Computed values

SC16 gallium arsenide, tungsten atom occupying a gallium lattice site, 1 out of 16
functional: r2SCAN
substitution energy: 3.05 eV

NiSc₂ [Fd-3m], iron atom occupying a nickel lattice site, 1 out of 8
functional: PBEsol
substitution energy: 0.81 eV

KV₃O₈ (potassium trivanadate) [P2₁/m], lithium atom occupying a potassium lattice site, 1 out of 4
functional: vdW-DF-C09
remark: doubtful: it includes the strain energy of another functional's geometry
substitution energy: 1.03 eV

LuTaO₄ (lutetium tantalate) [P2/c], rhodium atom occupying a lutetium lattice site, 1 out of 4
functional: r2SCAN-L
remark: doubtful: it includes the strain energy of another functional's geometry
substitution energy: 8.18 eV